{"compound": "bare Co(0001)", "system": "surface Co atom (bonded to 9 Co, and to O and C of the adsorbate; 0.1 Å above the adsorbate-free surface's top heavy atom; one of 2 alike) beside reacted W(CO)6 (split into C5O5W (on Co) and CO (on Co)), coverage 1.19 per nm²", "method": "r2SCAN ΔSCF on r2SCAN+rVV10 geometries", "remark": "its lab check passed, but had no case like this; its calibration, in a metal, may not carry over; other products may be lower; about the mean of a spin-split line", "core-level Co 2p3/2 binding energy (from the Fermi level, calibrated to one measured line) [eV]": 778.28}
{"compound": "zinc-blende gallium(III) arsenide", "space_group": "No. 216", "system": "Si at an interstitial site (Si_{i}), Δμ_i = 0 for all elements, relative to the elemental phases", "method": "HSE", "remark": "a lower state may be missing; not checked against measurements", "formation energy with Fermi level in mid gap [eV]": 4.03, "most stable charge with Fermi level in mid gap [e]": 2, "formation energy with Fermi level at valence band top (charge +2) [eV]": 2.67}
{"compound": "O vacancy binding two H atoms in amorphous In-Ga-Zn-O (In:Ga:Zn = 5:1:3)", "system": "averaged across sites", "method": "HSE06 (relaxed in HSE06) + transition-state theory with r2SCAN prefactors", "remark": "a learned potential made the glass; not checked against measurements", "log10 of the lowest-barrier hop's rate per second (charge 0, H moves among the metals, at 100 °C)": 2.3, "log10 of the lowest-barrier hop's rate per second (charge 0, H moves among the metals, at 250 °C)": 5.5, "log10 of the lowest-barrier hop's rate per second (charge 0, H moves among the metals, at 400 °C)": 7.3}
{"compound": "SiBrI2* → SiI2* + Br* on the Si-terminated C54-TiSi2(111) surface", "method": "optB88-vdW//rev-vdW-DF2", "remark": "the same calculation in rev-vdW-DF2 missed its lab check", "activation barrier from the adsorbed reactant [eV]": 0.15}
{"compound": "reaction Ru(cymene)(tmm)(g) + 4 CH3CH(CH3)OH(g) → Ru(s) + 4 CH3C(CH3)O(g) + 7 C2H4(g)", "system": "cymene: p-cymene, tmm: trimethylenemethane", "method": "ωB97M(2) with measured sublimation enthalpies", "remark": "the same calculation in ωB97M-V missed its lab check", "reaction enthalpy at 298 K [eV]": 5.14}
{"compound": "CHNH2 on the (111) surface of molybdenum", "method": "rev-vdW-DF2", "net Bader charge on the adsorbate [e]": -0.68, "work function change on adsorption (one adsorbate per 1.2 nm²) [eV]": -0.41, "highest harmonic wavenumber of the adsorbate [cm-1]": 3375}
{"compound": "amorphous Si3N4 with surface densities of 4.3 NH2 and 4.3 NH per nm²", "system": "reaction Ru(PhEt)(Et-chd) → Ru(PhEt)* + Et-chd (Ru(PhEt)(Et-chd) = (1-ethyl-1,4-cyclohexadiene)(ethylbenzene)ruthenium) at a full inhibitor layer of acetic acid (bound by AcOH + NH2* → C2H3O2* + NH3; 4.3 per nm²), 1.16 nm² supercell, gas pressure 10 Pa", "method": "transition-state theory on optB88-vdW//r2SCAN+rVV10", "remark": "not checked against measurements; crowded by its periodic images; from a constrained structure, not a true saddle; its edge-sharing tetrahedra may be unusually reactive; one patch of a glass that a learned potential made; the products lie above the transition state; the slab has a lower form; with estimated vibrations", "log10 of the rate constant of the reaction from the adsorbed state in s⁻¹ (250 °C)": -10.5}
{"compound": "amorphous Al2O3 film surface with an areal OH density of 7.2/nm²", "system": "reaction O-H* + MoO2Cl2 → O-MoO2Cl* + HCl at a full inhibitor layer of phenol (bound by phenol + OH* → C6H5O* + H2O; 3.6 per nm²), simulation cell cross-section 1.11 nm²", "method": "HSE06-D3(BJ)//r2SCAN+rVV10", "remark": "not checked against measurements; one patch of a glass that a learned potential made; the separated products may be too high; the slab has a lower form", "reaction energy (from the separated reactants to the separated products) [eV]": -0.23}
{"compound": "the aqueous equilibrium [TiO(H2O)5]²⁺ ⇌ [Ti(OH)3(H2O)3]⁺ + H⁺", "method": "PBE0-D3(BJ)/SMD//B3LYP-D4 with no outer waters and a literature proton hydration energy", "remark": "the same calculation in ωB97M-V/SMD missed its lab check; the method's mean absolute error on like measurements is 4.1 log units", "pKa at 25 °C": -3.6}
{"compound": "activated complex in the gas-phase protolytic reaction between HfCl4 and CH3OH that yields Hf(CH3O)Cl3 and HCl", "system": "on the singlet potential energy surface", "method": "ωB97X-D3(BJ)", "magnitude of the imaginary frequency [cm-1]": 354, "total Hirshfeld charge on the first reactant's atoms [e]": -0.03}
{"compound": "a 5-atom Sn cluster on bare tetragonal W2N(001), of the β-Mo2N type", "system": "unreacted with the surface", "method": "RPBE", "remark": "the same calculation in r2SCAN+rVV10 missed its lab check; the surface is metastable, as it has a lower form; the flat form isn't level", "energy of the heaped or upright form less the flat-lying form [eV]": 0.96}
{"compound": "Si2H6* + Cl* → SiH3SiH2* + HCl* on Rh(111) (6.0 Cl/nm² precoverage)", "system": "cell cross-section 1.01 nm^2", "method": "harmonic transition-state theory on RPBE//rev-vdW-DF2", "remark": "it may split as it lands; the path may rise further; only an estimate, as no saddle converged", "log10 of the forward rate constant in s⁻¹ (200 °C, per site at unit coverages)": 2.8, "log10 of the forward rate constant in s⁻¹ (300 °C, per site at unit coverages)": 4.2, "log10 of the forward rate constant in s⁻¹ (400 °C, per site at unit coverages)": 5.2}
{"compound": "Al3 Pt2", "space_group": "No. 164", "system": "Al_Pt–V_Pt defect complex", "method": "GGA-PBEsol", "remark": "not checked against measurements", "binding energy (positive if they attract) (Pt vacancy and Al on Pt's site) [eV]": 0.17}
{"compound": "HfZrO4", "space_group": "Pc", "system": "Si on Hf's site, polar orthorhombic phase, Hf and Zr in alternate (001) planes, charge +1, spin 1/2, about C1 symmetry, nucleus: Zr with 7 O at 2.03 to 2.27 Å, 3.73 Å from the atom with the most spin", "method": "PBEsol on HSE06 geometries", "remark": "the isotropic part is numerically unsure by about 3 MHz; the isotropic part lacks core polarization", "isotropic ⁹¹Zr hyperfine coupling a [MHz]": 2.38}
{"compound": "diamond-cubic Ge", "space_group": "Fd-3m", "system": "vacancy of Ge next to interstitial F, net spin 2 μB at charge -1 and 1 μB at charge -2", "method": "HSE", "remark": "the spin is unsure", "mass-weighted displacement ΔQ between the charge states (-1/-2) [amu^½ Å]": 3.91, "largest displacement of an atom between the charge states (-1/-2) [Å]": 0.42}
{"compound": "NH2N on the (111) surface of copper", "method": "optB88-vdW//rev-vdW-DF2", "remark": "the same calculation in rev-vdW-DF2 missed its lab check", "formation energy (against NH3(g) and H2(g)) [eV]": 2.14}
{"compound": "gas-phase electron-impact dissociative ionization WCl2Br + e⁻ → Cl⁺ + WClBr + 2e⁻", "method": "PBE0-D3(BJ)//ωB97X-D3(BJ)", "remark": "not checked against measurements; a ground state's spin is unsure", "thermochemical threshold energy at 0 K [eV]": 17.40}
{"compound": "amorphous TiO2 film surface with an areal OH density of 4.1/nm²", "system": "reaction HfCl4 → HfCl3* + Cl*, simulation cell cross-section 1.46 nm²", "method": "r2SCAN+rVV10", "remark": "this method missed its lab check on barriers; one patch of a glass that a learned potential made", "activation barrier (from the adsorbed state) [eV]": 0.57, "transition-state energy (relative to the separated reactants) [eV]": -1.54}
{"compound": "the bcc W(110) / 7 O atoms per nm² / bcc W(110) junction", "system": "listed from the bottom up, close-packed rows parallel", "method": "r²SCAN", "remark": "an idealized interface", "net Bader charge per area of the O [e/nm²]": -8.4}
{"compound": "hydroxylated monoclinic ZrO2(-111), with 4.5 bridging OH per nm²", "system": "Cl atom (bonded to Mo, and to Zr of the surface; accepting an H bond from O) of intact adsorbed MoO2Cl2, coverage 0.75 per nm²", "method": "r2SCAN ΔSCF on r2SCAN+rVV10 geometries", "remark": "not checked against measurements; a bond of the surface opens", "core-level Cl 2p3/2 binding-energy shift (relative to Cl bonded to Mo in gaseous MoO2Cl2) [eV]": -3.51, "initial-state part of the Cl 2p3/2 shift (relative to Cl bonded to Mo in gaseous MoO2Cl2) [eV]": -2.13, "final-state (screening) part of the Cl 2p3/2 shift (relative to Cl bonded to Mo in gaseous MoO2Cl2) [eV]": -1.38}
{"compound": "interstitial C at the tetragonal WSi2(110)/Si-terminated 3C-SiC(111) coincidence interface", "system": "one impurity atom per 0.71 nm², near-coincidence match of 4:9 surface cells, in-plane rotation 0.2°, misfit accommodated by straining SiC -1.7% and -2.5%", "method": "RPBE", "remark": "the same calculation in r2SCAN missed its lab check; an idealized interface, with no sites tried inside the SiC", "Rice-Wang change in the work of separation per solute atom (negative if embrittling) (solute on the WSi2 fracture surface) [eV]": -0.20}
{"compound": "monoclinic hafnium dioxide", "space_group": "No. 14", "system": "P at an interstitial site (P_{i}), Δμ_i = 0 for all elements, relative to the elemental phases", "method": "HSE", "remark": "a lower state may be missing; not checked against measurements", "formation energy with Fermi level in mid gap [eV]": 2.55, "most stable charge with Fermi level in mid gap [e]": 3, "formation energy with Fermi level at valence band top (charge +3) [eV]": -5.97, "formation energy with Fermi level at valence band top (charge +1) [eV]": 1.23, "formation energy with Fermi level at valence band top (charge -1) [eV]": 9.58, "formation energy with Fermi level at valence band top (charge -3) [eV]": 18.53}
{"compound": "InGaZnO4 (amorphous)", "system": "one H2 molecule, bottleneck in one cell, ring of 2 Ga + 1 In + 2 Zn + 5 O, center 1.55 Å from the closest atom of the pristine glass, closest contact d(H–O) = 1.86 Å", "method": "r2SCAN+rVV10", "remark": "not checked against measurements; a learned potential made the glass; bonds of the glass change; for the intact gas, which may also react with the glass; the energy may include a settling of the glass", "barrier to diffusion (highest point of the easiest path through the glass, relative to the lowest site) [eV]": 1.43}
{"compound": "otherwise H-covered 4H-SiC(000-1)", "system": "reaction SiH3* → SiH2* + H* (decomposition of an adsorbed fragment; the group's H moves to a surface C atom that is two bonds from its site) at two neighbouring top atoms (C-SiH3 and bare C), 0.98 nm² cell", "method": "r2SCAN+rVV10", "remark": "this method missed its lab check on barriers", "activation barrier [eV]": 0.70, "reverse barrier [eV]": 1.17}